Within r²SCAN, Sn4Si4C5Ge3 [P3m1] (remark: doubtful: it includes the strain energy of another functional's geometry) is found to have an energy of formation of 0.4 eV per atom.

Experiment gives SiO2 (P41212) a formation enthalpy of -907.8 kJ/mol (alpha cristobalite, 298 K). α-cristobalite silicon(IV) oxide was studied in r²SCAN (remark: doubtful: it includes the strain energy of another functional's geometry), where its energy of formation equals -3.0 eV per atom.

Within LDA, CoPt₂Ni [Cmmm] (remark: not the ground state) is found to have an energy of formation of 0.0 eV per atom.

Within PET-OMat-S (machine-learned potential), HfZrCN [R3m] is found to have an energy of formation of -1.4 eV per atom.

Within r²SCAN, wurtzite Si₀.₅Ge₀.₅ is found to have an energy of formation of 0.0 eV per atom.

Within PBEsol+D3(BJ), Sn2CSe6 [C222] is found to have an energy of formation of 0.4 eV per atom.

Within PET-MAD-S 1.6+D3(BJ) (machine-learned potential), BiSbSe₃ [R3m] is found to have an energy of formation of -0.4 eV per atom.

Within MACE-MPA-0 (machine-learned potential), SbPt₇ [Fm3̄m] is found to have an energy of formation of -0.1 eV per atom.

ordered CdSe₀.₅Te₀.₅ [R3̄m] was studied in PBEsol, where its energy of formation equals -0.3 eV per atom.

Na₄Mn₄PAs₃ [P4mm] was studied in LDA (remark: doubtful: it includes the strain energy of another functional's geometry), where its energy of formation equals -0.4 eV per atom.

ordered Si₀.₅Ge₂.₅Sb₄ [Pm] was studied in PBEsol, where its energy of formation equals 0.3 eV per atom.

ordered SnSe₀.₂₅S₀.₇₅ [Pm3̄m] was studied in PET-OMat-S (machine-learned potential), where its energy of formation equals -0.4 eV per atom.